When F on O's site next to Y on Hf's site in HfO2 (Pca21) (charge +1, spin 1/2, on the O site with 3 Hf at a mean 2.10 Å, about C1 symmetry, nucleus: Hf with 7 O at 2.03 to 2.28 Å, 4.54 Å from the atom with the most spin) is calculated with PBEsol on HSE06 geometries (remark: the electron may be partly the host's own), the net spin on the atom (in its Voronoi cell) is 0.000 electrons.
When substitutional ruthenium on the titanium site (Ru_Ti) in rutile titanium(IV) oxide (charge +2, spin 1, about C2 symmetry, nucleus: Ti with 6 O at 1.83 to 2.12 Å, 3.04 Å from the atom with the most spin, mean of 2 alike) is calculated with r2SCAN on HSE06 geometries, the net spin on the atom (in its Voronoi cell) is 0.009 electrons.